* zinc-blende BeSe: r2SCAN's harmonic phonons fixed-lattice zero-point renormalisation (ZPR) of the bandgap using r2SCAN phonons -153 meV, phonon-induced bandgap shift ΔEg at room temperature (r2SCAN phonons, no thermal expansion) -205 meV